Computed values

CaPdGa2Al in Imm2 by r²SCAN → calcium electric field gradient (V_zz) 1.91 ×10²¹ V/m², Ca-site field-gradient asymmetry parameter 0.02, modulus of the calcium nuclear quadrupole coupling e²Qq/h 1.88 MHz, highest Ca NQR frequency 0.404 MHz, palladium electric field gradient (V_zz) 3.52 ×10²¹ V/m², Pd-site field-gradient asymmetry parameter 0.98
TlLuS2 in P6_3/mmc by r²SCAN+rVV10 → thallium electric field gradient (V_zz) -9.15 ×10²¹ V/m², Tl-site field-gradient asymmetry parameter 0.00, lutetium electric field gradient (V_zz) 2.81 ×10²¹ V/m², Lu-site field-gradient asymmetry parameter 0.00, modulus of the lutetium nuclear quadrupole coupling e²Qq/h 237 MHz, highest Lu NQR frequency 50.8 MHz
Fe8Co in I4/mmm by r²SCAN → cobalt electric field gradient (V_zz) 1.00 ×10²¹ V/m², Co-site field-gradient asymmetry parameter 0.00, modulus of the cobalt nuclear quadrupole coupling e²Qq/h 10.2 MHz, highest Co NQR frequency 2.19 MHz
VFe2Pd in P4/mmm by r²SCAN → palladium electric field gradient (V_zz) -2.60 ×10²¹ V/m², Pd-site field-gradient asymmetry parameter 0.00, modulus of the palladium nuclear quadrupole coupling e²Qq/h 41.4 MHz, highest Pd NQR frequency 12.4 MHz
Au2Zn in Cmcm by r²SCAN → zinc electric field gradient (V_zz) 1.76 ×10²¹ V/m², Zn-site field-gradient asymmetry parameter 0.88, modulus of the zinc nuclear quadrupole coupling e²Qq/h 5.20 MHz, highest Zn NQR frequency 1.40 MHz
K2Pu3O8(TeO3)2 in P-1 by r²SCAN+U → potassium electric field gradient (V_zz) -0.95 ×10²¹ V/m², K-site field-gradient asymmetry parameter 0.71, modulus of the potassium nuclear quadrupole coupling e²Qq/h 1.39 MHz, highest K NQR frequency 0.751 MHz, tellurium electric field gradient (V_zz) -46.7 ×10²¹ V/m², Te-site field-gradient asymmetry parameter 0.23
Ag2Au3Ge in P2_1/m by r²SCAN → germanium electric field gradient (V_zz) 4.26 ×10²¹ V/m², Ge-site field-gradient asymmetry parameter 0.13, modulus of the germanium nuclear quadrupole coupling e²Qq/h 20.2 MHz, highest Ge NQR frequency 3.36 MHz
ScAlPo3 in Ama2 by r²SCAN+rVV10 → scandium electric field gradient (V_zz) -1.08 ×10²¹ V/m², Sc-site field-gradient asymmetry parameter 0.77, modulus of the scandium nuclear quadrupole coupling e²Qq/h 5.73 MHz, highest Sc NQR frequency 1.15 MHz, aluminum electric field gradient (V_zz) -0.76 ×10²¹ V/m², Al-site field-gradient asymmetry parameter 0.08
Rb2Cu2CrS4 in P42/mcm by r²SCAN → rubidium electric field gradient (V_zz) -2.42 ×10²¹ V/m², Rb-site field-gradient asymmetry parameter 0.15, modulus of the rubidium nuclear quadrupole coupling e²Qq/h 7.81 MHz, highest Rb NQR frequency 3.92 MHz, copper electric field gradient (V_zz) 1.91 ×10²¹ V/m², Cu-site field-gradient asymmetry parameter 0.25
SrCaRh2N2 in P-4m2 by r²SCAN → strontium electric field gradient (V_zz) -3.92 ×10²¹ V/m², Sr-site field-gradient asymmetry parameter 0.00, modulus of the strontium nuclear quadrupole coupling e²Qq/h 28.9 MHz, highest Sr NQR frequency 4.82 MHz, calcium electric field gradient (V_zz) -0.30 ×10²¹ V/m², Ca-site field-gradient asymmetry parameter 0.00
CsTlF2 in C2/m by r²SCAN → cesium electric field gradient (V_zz) 4.37 ×10²¹ V/m², Cs-site field-gradient asymmetry parameter 0.36, modulus of the cesium nuclear quadrupole coupling e²Qq/h 0.363 MHz, highest Cs NQR frequency 0.077 MHz, thallium electric field gradient (V_zz) -20.1 ×10²¹ V/m², Tl-site field-gradient asymmetry parameter 0.38
LaCe2Ge in P2_1/m by r²SCAN → lanthanum electric field gradient (V_zz) 5.90 ×10²¹ V/m², La-site field-gradient asymmetry parameter 0.02, modulus of the lanthanum nuclear quadrupole coupling e²Qq/h 29.4 MHz, highest La NQR frequency 6.30 MHz, germanium electric field gradient (V_zz) 1.68 ×10²¹ V/m², Ge-site field-gradient asymmetry parameter 0.19
Ni5Zn2Sn in I4/mmm by r²SCAN → zinc electric field gradient (V_zz) -0.71 ×10²¹ V/m², Zn-site field-gradient asymmetry parameter 0.00, modulus of the zinc nuclear quadrupole coupling e²Qq/h 2.11 MHz, highest Zn NQR frequency 0.632 MHz, tin electric field gradient (V_zz) -0.34 ×10²¹ V/m², Sn-site field-gradient asymmetry parameter 0.00
RaHfF6 in R-3m by r²SCAN → fluorine electric field gradient (V_zz) -2.87 ×10²¹ V/m², F-site field-gradient asymmetry parameter 0.95
LaAgSeS in R-3m by r²SCAN+rVV10 → selenium electric field gradient (V_zz) -1.02 ×10²¹ V/m², Se-site field-gradient asymmetry parameter 0.00, sulfur electric field gradient (V_zz) 0.24 ×10²¹ V/m², S-site field-gradient asymmetry parameter 0.00, modulus of the sulfur nuclear quadrupole coupling e²Qq/h 0.408 MHz, highest S NQR frequency 0.204 MHz
Cr2Pd8As in Immm by r²SCAN → chromium electric field gradient (V_zz) -0.81 ×10²¹ V/m², Cr-site field-gradient asymmetry parameter 0.13, modulus of the chromium nuclear quadrupole coupling e²Qq/h 2.94 MHz, highest Cr NQR frequency 1.47 MHz, arsenic electric field gradient (V_zz) 11.0 ×10²¹ V/m², As-site field-gradient asymmetry parameter 0.49
LaCeO2Cl2 in P4mm by r²SCAN+U → lanthanum electric field gradient (V_zz) 5.00 ×10²¹ V/m², La-site field-gradient asymmetry parameter 0.13, modulus of the lanthanum nuclear quadrupole coupling e²Qq/h 24.9 MHz, highest La NQR frequency 5.33 MHz, oxygen electric field gradient (V_zz) -0.43 ×10²¹ V/m², O-site field-gradient asymmetry parameter 0.54
Cu2CdGeTe2S2 in C2 by r²SCAN → copper electric field gradient (V_zz) -2.38 ×10²¹ V/m², Cu-site field-gradient asymmetry parameter 0.52, modulus of the copper nuclear quadrupole coupling e²Qq/h 12.7 MHz, highest Cu NQR frequency 6.61 MHz, cadmium electric field gradient (V_zz) 3.37 ×10²¹ V/m², Cd-site field-gradient asymmetry parameter 0.32
low-temperature argyrodite Li6AsS5I by r²SCAN → arsenic electric field gradient (V_zz) 0.56 ×10²¹ V/m², As-site field-gradient asymmetry parameter 0.51, modulus of the arsenic nuclear quadrupole coupling e²Qq/h 4.19 MHz, highest As NQR frequency 2.18 MHz, iodine electric field gradient (V_zz) 2.29 ×10²¹ V/m², I-site field-gradient asymmetry parameter 0.78
LaNiTeO6 in C2 by r²SCAN+U → lanthanum electric field gradient (V_zz) -13.5 ×10²¹ V/m², La-site field-gradient asymmetry parameter 0.21, modulus of the lanthanum nuclear quadrupole coupling e²Qq/h 67.0 MHz, highest La NQR frequency 14.3 MHz, nickel electric field gradient (V_zz) -6.49 ×10²¹ V/m², Ni-site field-gradient asymmetry parameter 0.09
Y2CuIn3 in P3m1 by r²SCAN → copper electric field gradient (V_zz) 0.74 ×10²¹ V/m², Cu-site field-gradient asymmetry parameter 0.00, modulus of the copper nuclear quadrupole coupling e²Qq/h 3.95 MHz, highest Cu NQR frequency 1.97 MHz
RaBiO3 in C2/m by r²SCAN → radium electric field gradient (V_zz) -4.36 ×10²¹ V/m², Ra-site field-gradient asymmetry parameter 0.68
CeIr3Si2 in P6/mmm by r²SCAN → silicon electric field gradient (V_zz) -3.09 ×10²¹ V/m², Si-site field-gradient asymmetry parameter 0.00
Li5NpO6 in C2/m by r²SCAN → neptunium electric field gradient (V_zz) 18.8 ×10²¹ V/m², Np-site field-gradient asymmetry parameter 0.24